First-principles data

We ran r2SCAN on Si substituting for Ru at the Σ3 (112)[1-10] symmetric tilt grain boundary in CsCl-type RuAl (substituting on the most compressed Ru site, one solute atom per 0.87 nm²) (remark: not checked against measurements; the host has moments that may be an artifact) and found that its solute segregation energy, referenced to a substitutional site in bulk RuAl (negative values favour segregation) is 0.38 eV.